DFT results

Compound  Symmetry  Case  Method  Remark  Result
MgCdTe2  P4/mmm  under uniaxial strain of -0.5% in the [001] direction  PBEsol  without LO-TO splitting  highest-frequency Γ mode without LO–TO splitting 170 cm^-1
In5Al3N8  C2/m  C2/m site ordering, fraction of unlike pairs = 50%  PET-OMat-S (machine-learned potential)  -  formation energy per atom -0.2 eV per atom
GeI2  -  two-dimensional (2D) nanosheet  PBE  -  VBM depth below vacuum 6.0 eV
TaNb3VN5  Cm  biaxially strained by -2.4% in the (001) plane  PET-OMat-S (machine-learned potential)  -  strain-induced change in total energy 27.49 meV per atom; mean in-plane stress σ∥ (positive = tensile) -17.89 GPa